{"compound": "Cmc21 BaZnF4(110) on P42/mnm SnO2(101)", "method": "r²SCAN+rVV10 with HSE06 band edges", "valence band offset of BaZnF4 with respect to SnO2 [eV]": -1.15, "conduction band offset of BaZnF4 with respect to SnO2 [eV]": 3.17}